formula & system & method & remark & net GPC (W, 100 °C) [atoms/nm²] & net GPC (W, 200 °C) [atoms/nm²] \\
\hline
W thermal ALD on W(110) with WCl₆ as the precursor and B₂H₆ as the co-reactant & doses: 10 Pa for 2 s then 100 Pa for 10 s, with 5 s purges & a mean-field microkinetic model on r2SCAN+rVV10//rev-vdW-DF2 (worse than guessing on published processes) & this model missed its lab check; no growth of W; that may be false, as this functional puts deposition too far uphill & 0.00 & 0.00 \\